DFT results

r²SCAN gives ordered BaGa3.5Al0.5 in P-4m2 a volume-normalised absorption cross-section of a small spherical particle in water over 400–700 nm of 10 μm²/μm³ and a volume-normalised absorption cross-section of a small spherical particle in water over 700–1350 nm of 4.8 μm²/μm³.
r²SCAN predicts that CoRuRh2 in P4/mmm has a volume-normalised absorption cross-section of a small spherical particle in water over 400–700 nm of 7.2 μm²/μm³ and a volume-normalised absorption cross-section of a small spherical particle in water over 700–1350 nm of 1.8 μm²/μm³.
r²SCAN gives Zr3Pd3Al2 in P63/mcm a volume-normalised absorption cross-section of a small spherical particle in water over 400–700 nm of 15 μm²/μm³ and a volume-normalised absorption cross-section of a small spherical particle in water over 700–1350 nm of 4.5 μm²/μm³.
r2SCAN+rVV10 gives As2TeSe6 in C2/m a volume-normalised absorption cross-section of a small spherical particle in water over 400–700 nm of 5.3 μm²/μm³ and a volume-normalised absorption cross-section of a small spherical particle in water over 700–1350 nm of 4.8 μm²/μm³.
r²SCAN predicts that Y3IrAu2In3 in P-62m has a volume-normalised absorption cross-section of a small spherical particle in water over 400–700 nm of 16 μm²/μm³ and a volume-normalised absorption cross-section of a small spherical particle in water over 700–1350 nm of 7.5 μm²/μm³.
r²SCAN predicts that LaNi8P2 in C2/m has a volume-normalised absorption cross-section of a small spherical particle in water over 400–700 nm of 19 μm²/μm³ and a volume-normalised absorption cross-section of a small spherical particle in water over 700–1350 nm of 4.6 μm²/μm³.
r²SCAN predicts that Hf2Pt2Au in P4/mbm has a volume-normalised absorption cross-section of a small spherical particle in water over 400–700 nm of 17 μm²/μm³ and a volume-normalised absorption cross-section of a small spherical particle in water over 700–1350 nm of 6.3 μm²/μm³.
r²SCAN predicts that Au4GaBi2Sb in P2/m has a volume-normalised absorption cross-section of a small spherical particle in water over 400–700 nm of 7.6 μm²/μm³ and a volume-normalised absorption cross-section of a small spherical particle in water over 700–1350 nm of 1.8 μm²/μm³.
r²SCAN predicts that MgRuB2 in Pnma has a volume-normalised absorption cross-section of a small spherical particle in water over 400–700 nm of 16 μm²/μm³ and a volume-normalised absorption cross-section of a small spherical particle in water over 700–1350 nm of 4.9 μm²/μm³.
r²SCAN gives MgPd4P2 in Cmmm a volume-normalised absorption cross-section of a small spherical particle in water over 400–700 nm of 20 μm²/μm³ and a volume-normalised absorption cross-section of a small spherical particle in water over 700–1350 nm of 5.1 μm²/μm³.
r2SCAN+rVV10 predicts that La2SnAs4 in P-4m2 has a volume-normalised absorption cross-section of a small spherical particle in water over 400–700 nm of 16 μm²/μm³ and a volume-normalised absorption cross-section of a small spherical particle in water over 700–1350 nm of 6.6 μm²/μm³.
r²SCAN gives Mg2Pd8In in C2/m a volume-normalised absorption cross-section of a small spherical particle in water over 400–700 nm of 19 μm²/μm³ and a volume-normalised absorption cross-section of a small spherical particle in water over 700–1350 nm of 4.9 μm²/μm³.
r²SCAN predicts that Ti3Ir2Cu in Cmmm has a volume-normalised absorption cross-section of a small spherical particle in water over 400–700 nm of 12 μm²/μm³ and a volume-normalised absorption cross-section of a small spherical particle in water over 700–1350 nm of 4.0 μm²/μm³.
r²SCAN gives BaRuIrGe2 in I-4m2 a volume-normalised absorption cross-section of a small spherical particle in water over 400–700 nm of 15 μm²/μm³ and a volume-normalised absorption cross-section of a small spherical particle in water over 700–1350 nm of 6.7 μm²/μm³.
r²SCAN predicts that Ca3LaZn8 in P3m1 has a volume-normalised absorption cross-section of a small spherical particle in water over 400–700 nm of 18 μm²/μm³ and a volume-normalised absorption cross-section of a small spherical particle in water over 700–1350 nm of 3.7 μm²/μm³.
r²SCAN gives LaRhIrP2 in P4/nmm a volume-normalised absorption cross-section of a small spherical particle in water over 400–700 nm of 15 μm²/μm³ and a volume-normalised absorption cross-section of a small spherical particle in water over 700–1350 nm of 6.7 μm²/μm³.